monoclinic HfO2, C_O-Zr_Hf complex, charge -1, spin 1/2, on the O site with 4 Hf at a mean 2.20 Å, about C1 symmetry, nucleus: O with 4 Hf at 2.13 to 2.28 Å, 2.66 Å from the atom with the most spin / PBEsol on HSE06 geometries (remark: this charge is never the stable one) / isotropic hyperfine interaction with the oxygen-17 nucleus -6.33 MHz / uniaxial hyperfine constant b of the oxygen-17 nucleus (A∥ = a + 2b) -5.11 MHz / ¹⁷O quadrupole coupling constant -0.82 MHz / local spin population from Voronoi analysis 0.031 electrons
tetragonal rutile SnO2, Os_Sn, charge +1, spin 3/2, about D2h symmetry, nucleus: O with 3 Sn at 2.05 to 2.07 Å, 4.24 Å from the atom with the most spin, mean of 8 alike / HSE06 / isotropic hyperfine interaction with the oxygen-17 nucleus -0.55 MHz / uniaxial hyperfine constant b of the oxygen-17 nucleus (A∥ = a + 2b) -0.27 MHz / ¹⁷O quadrupole coupling constant 6.67 MHz / ηQ 0.16 / local spin population from Voronoi analysis 0.003 electrons / spin-up minus spin-down p occupation in the atom's PAW sphere 0.003 electrons
monoclinic ZrO2 (P21/c), F on O's site next to N on O's site, charge -1, spin 1/2, on the O site with 4 Zr at a mean 2.21 Å and the O site with 3 Zr at a mean 2.09 Å, about C1 symmetry, nucleus: O with 4 Zr at 2.14 to 2.30 Å, 2.14 Å from the atom with the most spin / PBEsol on HSE06 geometries / isotropic hyperfine interaction with the oxygen-17 nucleus 1.59 MHz / uniaxial hyperfine constant b of the oxygen-17 nucleus (A∥ = a + 2b) -5.34 MHz / ¹⁷O quadrupole coupling constant 0.29 MHz / local spin population from Voronoi analysis 0.065 electrons
rutile GeO2, Al_Ge-Si_Ge complex, charge 0, spin 1/2, about Cs symmetry, nucleus: O with 1 Si at 1.78 Å and 2 Ge at 1.90 to 1.95 Å, 2.54 Å from the atom with the most spin, mean of 2 alike / HSE06 / isotropic hyperfine interaction with the oxygen-17 nucleus -3.52 MHz / uniaxial hyperfine constant b of the oxygen-17 nucleus (A∥ = a + 2b) -5.80 MHz / ¹⁷O quadrupole coupling constant 6.94 MHz / ηQ 0.07 / local spin population from Voronoi analysis 0.029 electrons / s-orbital spin population in the atom's PAW sphere 0.001 electrons
alpha-Al2O3 (R-3c, no. 167), Cl_O-Zn_Al complex, charge +1, spin 1/2, about C1 symmetry, nucleus: O with 4 Al at 1.88 to 2.05 Å, 2.39 Å from the atom with the most spin / r²SCAN on HSE06 geometries (remark: in a test radical the isotropic part was over 25% off the all-electron value) / isotropic hyperfine interaction with the oxygen-17 nucleus -35.6 MHz / uniaxial hyperfine constant b of the oxygen-17 nucleus (A∥ = a + 2b) -33.7 MHz
hafnon (HfSiO4), Si_Hf-Y_Hf complex, charge -2, spin 1/2, about C1 symmetry, nucleus: O with 1 Si at 1.60 Å and 1 Hf at 2.13 Å, 2.48 Å from the atom with the most spin / PBEsol on HSE06 geometries / isotropic hyperfine interaction with the oxygen-17 nucleus -73.5 MHz / uniaxial hyperfine constant b of the oxygen-17 nucleus (A∥ = a + 2b) -6.56 MHz / ¹⁷O quadrupole coupling constant -2.31 MHz / local spin population from Voronoi analysis 0.059 electrons
tetragonal TiSrO3 (I4/mcm, no. 140), Tc_Ti, charge 0, spin 3/2, about C1 symmetry, nucleus: O with 1 Ti at 1.96 Å, 1 Tc at 1.97 Å and 3 Sr at 2.73 to 2.78 Å, 1.97 Å from the atom with the most spin, mean of 2 alike / DD-PBE0 on HSE06 geometries (remark: some of the distortion may be the host's own) / isotropic hyperfine interaction with the oxygen-17 nucleus -0.09 MHz / uniaxial hyperfine constant b of the oxygen-17 nucleus (A∥ = a + 2b) 2.73 MHz / ¹⁷O quadrupole coupling constant -2.82 MHz / local spin population from Voronoi analysis 0.107 electrons
cubic In2O3, vanadium-on-In substitution, charge +1, spin 1/2, on the In site with 6 O at a mean 2.19 Å, about C2 symmetry, nucleus: O with 1 V at 1.92 Å and 3 In at 2.26 to 2.31 Å, 1.92 Å from the atom with the most spin, mean of 2 alike / DD-PBE0 on HSE06 geometries / isotropic hyperfine interaction with the oxygen-17 nucleus 1.58 MHz / uniaxial hyperfine constant b of the oxygen-17 nucleus (A∥ = a + 2b) -4.27 MHz / ¹⁷O quadrupole coupling constant 2.41 MHz / local spin population from Voronoi analysis 0.011 electrons
β-Ga2O3 (C2/m, no. 12), Ge_Ga-O_i complex, charge 0, spin 1/2, on the Ga site with 4 O at a mean 1.84 Å, about C1 symmetry, nucleus: O with 1 Ge at 1.88 Å, 1 Ga at 1.99 Å and 1 O at 2.00 Å, part of the defect and with the most spin / HSE06 (remark: this charge is never the stable one) / isotropic hyperfine interaction with the oxygen-17 nucleus -112 MHz / uniaxial hyperfine constant b of the oxygen-17 nucleus (A∥ = a + 2b) -99.0 MHz / ¹⁷O quadrupole coupling constant -9.80 MHz / ηQ 0.43 / local spin population from Voronoi analysis 0.610 electrons / s-orbital spin population in the atom's PAW sphere 0.017 electrons
MgO, B_Mg-N_O complex, charge +1, spin 1/2, about Cs symmetry, nucleus: O with 6 Mg at 2.00 to 2.14 Å, 3.18 Å from the atom with the most spin, mean of 2 alike / PBEsol on HSE06 geometries (remark: this charge is never the stable one) / isotropic hyperfine interaction with the oxygen-17 nucleus 0.30 MHz / uniaxial hyperfine constant b of the oxygen-17 nucleus (A∥ = a + 2b) -1.10 MHz / ¹⁷O quadrupole coupling constant -0.33 MHz / local spin population from Voronoi analysis 0.005 electrons
ordered Hf0.5Zr0.5O2 (Pc, no. 7), Ga_Hf-N_O complex, polar orthorhombic phase, Hf and Zr in alternate (001) planes, charge +3, spin 1/2, on the O site with 1 Hf and 2 Zr at a mean 2.11 Å, about C1 symmetry, nucleus: O with 2 Zr at 2.05 to 2.17 Å and 1 Hf at 2.12 Å, 3.92 Å from the atom with the most spin / DD-PBE0 on HSE06 geometries / isotropic hyperfine interaction with the oxygen-17 nucleus -1.75 MHz / uniaxial hyperfine constant b of the oxygen-17 nucleus (A∥ = a + 2b) -1.02 MHz / ¹⁷O quadrupole coupling constant 2.09 MHz / local spin population from Voronoi analysis 0.005 electrons
AlN, B_Al-O_N complex, charge 0, spin 1/2, about Cs symmetry, nucleus: O with 3 Al at 1.82 to 1.83 Å, part of the defect, 2.96 Å from the atom with the most spin / DD-PBE0 on HSE06 geometries / isotropic hyperfine interaction with the oxygen-17 nucleus -0.31 MHz / uniaxial hyperfine constant b of the oxygen-17 nucleus (A∥ = a + 2b) -0.24 MHz / ¹⁷O quadrupole coupling constant 3.29 MHz / local spin population from Voronoi analysis 0.002 electrons
rutile TiO2 (P4_2/mnm, no. 136), Co_Ti, charge -1, spin 2, about D2h symmetry, nucleus: O with 2 Ti at 1.90 Å and 1 Co at 2.01 Å, 2.01 Å from the atom with the most spin, mean of 4 alike / DD-PBE0 on HSE06 geometries (remark: the ground state is unsure) / isotropic hyperfine interaction with the oxygen-17 nucleus -12.8 MHz / uniaxial hyperfine constant b of the oxygen-17 nucleus (A∥ = a + 2b) -3.11 MHz / ¹⁷O quadrupole coupling constant -1.81 MHz / local spin population from Voronoi analysis 0.115 electrons
zircon-type ZrSiO4, Al_Si, charge +1, spin 1, about C2 symmetry, nucleus: O with 1 Si at 1.63 Å and 2 Zr at 2.12 to 2.34 Å, 2.79 Å from the atom with the most spin, mean of 2 alike / DD-PBE0 on HSE06 geometries (remark: a lower, rearranged state exists) / isotropic hyperfine interaction with the oxygen-17 nucleus -2.65 MHz / uniaxial hyperfine constant b of the oxygen-17 nucleus (A∥ = a + 2b) -2.99 MHz / ¹⁷O quadrupole coupling constant 2.89 MHz / local spin population from Voronoi analysis 0.032 electrons
cubic Y2O3 (Ia-3, no. 206), Ca_Y-Hf_Y complex, charge -1, spin 1/2, on the Y site with 6 O at a mean 2.28 Å and the Y site with 6 O at a mean 2.28 Å, about C1 symmetry, nucleus: O with 4 Y at 2.22 to 2.28 Å, 4.15 Å from the atom with the most spin / HSE06 / isotropic hyperfine interaction with the oxygen-17 nucleus -16.1 MHz / uniaxial hyperfine constant b of the oxygen-17 nucleus (A∥ = a + 2b) -3.54 MHz / ¹⁷O quadrupole coupling constant -0.88 MHz / ηQ 0.89 / local spin population from Voronoi analysis 0.067 electrons / s-orbital spin population in the atom's PAW sphere 0.002 electrons